First-principles data

Task: estimate the optB86b-vdW result for a bilayer of GaSe-type GaInS2 (S-Ga-In-S from the bottom) on PtSe2 sliding from AbC AccA to AbC BaaB stacking (sites lettered from the bottom, anions in capitals, strained to a common lattice) (remark: not checked against measurements; sensitive to the choice of valence shells).
Answer: interlayer binding energy (in AbC BaaB stacking) 20.35 meV/Å², energy barrier to sliding out of AbC BaaB stacking 20.59 meV per unit cell, sliding barrier per area (out of AbC BaaB stacking) 1.721 meV/Å², sliding barrier per unit cell out of AbC AccA stacking 18.66 meV per unit cell and peak interlayer shear stress (out of AbC BaaB stacking) 392 MPa

Task: estimate the optB86b-vdW result for monolayer ZrSe2 on a polar monolayer of CuBiP2Se6 (√3×√3 on 1×1 cells, rotated by 30°, the polar layer strained to fit, the polar layer's dipole towards ZrSe2, which lies on its side with the Cu) (remark: not checked against measurements; sensitive to the choice of valence shells).
Answer: energy per unit area required to separate the layers 22.32 meV/Å² and perpendicular distance between facing atomic planes of neighbouring layers 3.060 angstrom

Q: What does rev-vdW-DF2 give for a HfSSe (Se-Hf-S from the bottom) on ZrS$_{2}$ bilayer as its top layer slides from the AbC AbC into the AbC BcA stacking (sites lettered from the bottom, anions in capitals, strained to a common lattice) (remark: not checked against measurements; sensitive to the choice of valence shells)?
A: The E$_{b}$ in AbC AbC stacking is 19.78 meV/Å², the energy barrier for sliding out of AbC AbC stacking is 32.82 meV per unit cell, the sliding barrier per area out of AbC AbC stacking is 2.819 meV/Å², the energy barrier for sliding out of AbC BcA stacking is 2.70 meV per unit cell and the peak interlayer shear stress out of AbC AbC stacking is 515 MPa.

Q: What does DFT (LDA) give for a bilayer of GaSe-type GaInS2 (S-In-Ga-S from the bottom) on ZrS2 sliding from AbC AbbA to AbC BccB stacking (sites lettered from the bottom, anions in capitals, strained to a common lattice) (remark: not checked against measurements; the LDA lacks long-range dispersion)?
A: The interlayer binding energy (in AbC AbbA stacking) is 11.04 meV/Å².

Q: What does rev-vdW-DF2 give for a 4-layer GaSe stack with AbbA BaaB AccA CaaC stacking (sites lettered from the bottom, anions in capitals) (remark: not checked against measurements; sensitive to the choice of valence shells)?
A: The per-interface interlayer cohesive energy is 15.53 meV/Å².

Q: What does rev-vdW-DF2 give for the BN/Al$_{2}$Se$_{3}$ heterobilayer with polar α-In$_{2}$Se$_{3}$-type Al$_{2}$Se$_{3}$ (√7×√7 on √3×√3 cells, rotated by 11°, the polar layer strained to fit, the polar layer's dipole towards BN, which lies on its fourfold side) (remark: not checked against measurements; sensitive to the choice of valence shells)?
A: The energy per unit area required to separate the layers is 15.01 meV/Å² and the perpendicular distance between facing atomic planes of neighbouring layers is 3.480 angstrom.

Q: What does DFT (LDA) give for a parallel GaS homobilayer undergoing a sliding-induced stacking transition from AbbA BccB to AbbA CaaC (at -2% biaxial strain, sites lettered from the bottom, anions in capitals) (remark: not checked against measurements; the LDA lacks long-range dispersion)?
A: The energy per unit area required to separate the layers is 8.29 meV/Å².

Task: estimate the r2SCAN+rVV10 result for a HfSe$_{2}$ monolayer on a polar CuBiP$_{2}$Se$_{6}$ monolayer (√3×√3 on 1×1 cells, rotated by 30°, the polar layer strained to fit, the polar layer's dipole away from HfSe2, which lies on its side without the Cu) (remark: not checked against measurements).
Answer: energy per unit area required to separate the layers 16.71 meV/Å², perpendicular distance between facing atomic planes of neighbouring layers 3.210 angstrom, ΔV (vacuum above minus vacuum below) -0.368 V and polar-layer-to-HfSe$_{2}$ electron transfer per unit area 1.72 ×10¹² cm⁻²

Q: What does optB86b-vdW give for few-layer MoS$_{2}$ (N = 6) with AbA BcB AbA CaC AbA BcB stacking (sites lettered from the bottom, anions in capitals) (remark: not checked against measurements; this method probably binds layers somewhat too strongly)?
A: The per-interface interlayer cohesive energy is 25.23 meV/Å².

Task: estimate the DFT (LDA) result for a ZrSSe (Se-Zr-S from the bottom) on PtSe$_{2}$ bilayer as its top layer slides from the AbC AbC into the AbC BcA stacking (sites lettered from the bottom, anions in capitals, strained to a common lattice) (remark: not checked against measurements; rough, as the gap is nearly or fully closed; the LDA lacks long-range dispersion).
Answer: E$_{b}$ in AbC AbC stacking 16.66 meV/Å²

Q: What does optB86b-vdW give for H-MoTe$_{2}$ (one layer) on a polar CuGaP$_{2}$Se$_{6}$ monolayer substrate (√3×√3 on 1×1 cells, rotated by 30°, the polar layer strained to fit, the polar layer's dipole away from H-MoTe2, which lies on its side without the Cu) (remark: not checked against measurements; the polarity is only the starting one, as the polar layer doesn't keep both; sensitive to the choice of valence shells)?
A: The energy per unit area required to separate the layers is 24.54 meV/Å² and the perpendicular distance between facing atomic planes of neighbouring layers is 3.330 angstrom.

Q: What does rev-vdW-DF2 give for a HfSSe (Se-Hf-S from the bottom) on HfS$_{2}$ bilayer as its top layer slides from the AbC AbC into the AbC BcA stacking (sites lettered from the bottom, anions in capitals, strained to a common lattice) (remark: not checked against measurements; sensitive to the choice of valence shells)?
A: The E$_{b}$ in AbC AbC stacking is 19.50 meV/Å², the energy barrier for sliding out of AbC AbC stacking is 30.31 meV per unit cell, the sliding barrier per area out of AbC AbC stacking is 2.634 meV/Å², the energy barrier for sliding out of AbC BcA stacking is 3.20 meV per unit cell and the peak interlayer shear stress out of AbC AbC stacking is 497 MPa.

Q: What does optB86b-vdW give for a parallel bilayer heterojunction with GaS beneath SnS$_{2}$ sliding into the AbbA CaB state from the AbbA BcA state (sites lettered from the bottom, anions in capitals, strained to a common lattice) (remark: not checked against measurements; this method probably binds layers somewhat too strongly)?
A: The interlayer binding energy (in AbbA BcA stacking) is 19.39 meV/Å², the sliding energy barrier out of the AbbA BcA stacking is 15.77 meV per unit cell, the sliding barrier per area (out of AbbA BcA stacking) is 1.384 meV/Å² and the E$_{b}$ for sliding from AbbA CaB stacking is 12.73 meV per unit cell.

Q: What does rev-vdW-DF2 give for a 4-layer stack of MoSe2 in AbA CaC AbA BcB stacking (sites lettered from the bottom, anions in capitals) (remark: not checked against measurements; sensitive to the choice of valence shells)?
A: The per-interface interlayer cohesive energy is 22.60 meV/Å².

Task: estimate the optB86b-vdW result for the SnSe$_{2}$/Al$_{2}$Se$_{3}$ heterobilayer with polar α-In$_{2}$Se$_{3}$-type Al$_{2}$Se$_{3}$ (1×1 on 1×1 cells, the polar layer strained to fit, the polar layer's dipole away from SnSe2, which lies on its sixfold side) (remark: not checked against measurements; sensitive to the choice of valence shells).
Answer: energy per unit area required to separate the layers 20.35 meV/Å² and perpendicular distance between facing atomic planes of neighbouring layers 3.070 angstrom

Task: estimate the rev-vdW-DF2 result for a 4-layer stack of WSe2 in AbA CaC AcA CaC stacking (sites lettered from the bottom, anions in capitals) (remark: not checked against measurements; sensitive to the choice of valence shells).
Answer: per-interface interlayer cohesive energy 22.86 meV/Å²